The N-vacancy pair (N_O–V_In) in ZnGaInO4 (P2/m) (Ga and Zn ordered in rows, charge -1, spin 1/2, on the In site with 6 O at a mean 2.19 Å and the O site with 1 Ga and 3 In at a mean 2.15 Å, about C1 symmetry, nucleus: In with 5 O at 2.10 to 2.27 Å and 1 N at 2.23 Å, 2.23 Å from the atom with the most spin) was studied in r²SCAN on HSE06 geometries (remark: this charge is never the stable one; the isotropic part lacks core polarization), where its isotropic ¹¹⁵In hyperfine coupling a equals -144 MHz and its axial ¹¹⁵In hyperfine coupling b (A∥ = a + 2b) equals 3.49 MHz. The C-Sn pair (C_O–Sn_In) in cubic In2O3 (charge 0, spin 1/2, on the In site with 6 O at a mean 2.18 Å, about C1 symmetry, nucleus: In with 5 O at 2.14 to 2.43 Å and 1 C at 2.18 Å, 2.18 Å from the atom with the most spin) was studied in HSE (remark: the isotropic part lacks core polarization), where its isotropic ¹¹⁵In hyperfine coupling a equals -228 MHz and its axial ¹¹⁵In hyperfine coupling b (A∥ = a + 2b) equals 4.45 MHz. The In-Ta pair (In_Hf–Ta_Hf) in monoclinic HfO2 (P21/c) (charge -1, spin 1/2, about C1 symmetry, nucleus: In with 7 O at 2.11 to 2.41 Å, part of the defect, 3.27 Å from the atom with the most spin) was studied in HSE (remark: the isotropic part lacks core polarization), where its isotropic ¹¹⁵In hyperfine coupling a equals 188 MHz and its axial ¹¹⁵In hyperfine coupling b (A∥ = a + 2b) equals 1.09 MHz. Ca on Ga's site next to In on Ga's site in wurtzite GaN (P63mc) (charge 0, spin 1/2, about C1 symmetry, nucleus: In with 4 N at 2.07 to 2.12 Å, part of the defect, 4.89 Å from the atom with the most spin) was studied in r²SCAN on HSE06 geometries (remark: the isotropic part lacks core polarization), where its isotropic ¹¹⁵In hyperfine coupling a equals -5.11 MHz and its axial ¹¹⁵In hyperfine coupling b (A∥ = a + 2b) equals 0.17 MHz. P-site Ga in InP (charge +3, spin 1/2, about Cs symmetry, nucleus: In with 4 P at 2.54 to 2.58 Å, 6.51 Å from the atom with the most spin, mean of 2 alike) was studied in PBEsol on HSE06 geometries (remark: this charge is never the stable one; the isotropic part lacks core polarization), where its isotropic ¹¹⁵In hyperfine coupling a equals 19.6 MHz and its axial ¹¹⁵In hyperfine coupling b (A∥ = a + 2b) equals 4.43 MHz. The F-In pair (F_O–In_Sn) in cassiterite (SnO2) (charge +1, spin 1/2, about Cs symmetry, nucleus: In with 5 O at 2.06 to 2.29 Å and 1 F at 2.32 Å, part of the defect, 2.29 Å from the atom with the most spin) was studied in r²SCAN on HSE06 geometries (remark: the isotropic part lacks core polarization), where its isotropic ¹¹⁵In hyperfine coupling a equals -58.3 MHz and its axial ¹¹⁵In hyperfine coupling b (A∥ = a + 2b) equals -1.91 MHz.